Q: What does DFT-PBEsol give for Sc2GaN3 (I4/mmm)?
A: The volume is 10.7 Å3/atom.